{"compound": "Ba4Ag2Ga", "space_group": "No. 166", "system": "Pt replacing Ag (Pt_Ag), sublattice concentration 1/8", "method": "DFT-HSE06", "DOS within ~0.4 eV of E_F [states/eV per atom]": 0.665}
{"compound": "TiMnRuAl", "space_group": "F-43m", "system": "(110) surface, 4.2 Å film", "method": "MS-B86bl", "remark": "doubtful", "DOS within ~0.2 eV of E_F [states/eV per atom]": 0.664, "spin polarisation of the electronic states near the Fermi level [%]": -31.18, "maximum site-projected spin moment [μB]": 3.301}
{"compound": "Sc3CAs", "space_group": "No. 63", "system": "neutral C vacancy defect (Vac_C), 30-atom cell, μ_i = μ_i(pure element)", "method": "PET-OMat-S (machine-learned potential)", "ΔE_f [eV]": 1.46}
{"compound": "Sc3Ru2Pt", "space_group": "P4/mmm", "system": "(101) surface, 12.2 Å film", "method": "DFT-PBEsol", "workfunction [eV]": 3.44}
{"compound": "BaCaPb", "space_group": "No. 129", "method": "DFT-HSE06", "theoretical smallest direct gap [eV]": 0.659}
{"compound": "Na2Cu2ZrS4 (001)", "space_group": "No. 12", "system": "13.0 Å thick film", "method": "DFT-PBEsol", "workfunction [eV]": 2.62}
{"compound": "Y3AgZn2", "space_group": "No. 123", "method": "WC", "DOS within ~0.2 eV of E_F [states/eV per atom]": 0.958}
{"compound": "Y6Rh5Pd", "space_group": "No. 65", "method": "PET-OMat-S (machine-learned potential)", "lowest q = 0 optical phonon frequency ν_opt (minus sign if imaginary) [cm⁻¹]": 71.93}
{"compound": "AgAu3Al2", "space_group": "No. 38", "method": "DFT-PBEsol", "remark": "doubtful: the cell and its end members may not have kept one structure", "ΔH_mix relative to Au2Al (I4/mmm) and Ag2Al (I4/mmm) [meV atom⁻¹]": -17.99}
{"compound": "RuCo2Al", "system": "thin film exposing the (110) face, t ≈ 8 Å, outermost Al atoms replaced with Ga", "method": "DFT-r2SCAN", "DOS within ~0.2 eV of E_F [states/eV per atom]": 0.565, "spin polarisation of the electronic states near the Fermi level [%]": -23.76, "maximum site-projected spin moment [μB]": 1.682}
{"compound": "InGa3Se4", "system": "neutral In vacancy defect (Vac_In) in a sheet, supercell size: 32 atoms", "method": "DFT-HSE06", "remark": "doubtful", "conduction band minimum below the vacuum level [eV]": 5.92}
{"compound": "Tl2VF6", "space_group": "No. 225", "system": "neutral antisite Tl on the vanadium sublattice (Tl_V), supercell size: 36 atoms", "method": "HSEsol", "total spin moment per cell [μB]": 2, "maximum site-projected spin moment [μB]": 0.609}
{"compound": "CaAgZnSi2", "space_group": "No. 119", "system": "neutral Ag self-interstitial (Ag_i), 25-atom cell, μ_i = μ_i(pure element)", "method": "DFT-HSE06", "remark": "doubtful: it includes the strain energy of another functional's geometry", "ΔE_f [eV]": 2.60}
{"compound": "ScInS2", "space_group": "No. 166", "method": "PET-OMAD-S (machine-learned potential)", "lowest q = 0 optical phonon frequency ν_opt (minus sign if imaginary) [cm⁻¹]": 51.39}
{"compound": "KSb2Se4", "space_group": "No. 2", "system": "Br replacing Se (Br_Se) (site 1 of 4), sublattice concentration 1/16", "method": "DFT (LDA)", "remark": "doubtful: it includes the strain energy of another functional's geometry", "energy of substitution [eV]": -0.48}
{"compound": "epsilon-Cu3Sn (001)", "space_group": "No. 59", "system": "14.3 Å thick film", "method": "HSEsol", "workfunction [eV]": 4.63}